Ba4TlIn3Sb4 (space group Cm) by HSE06 (remark: doubtful: it includes the strain energy of another functional's geometry) => mixing energy relative to BaTlSb and BaInSb in the P63mc structure 1.678 meV per atom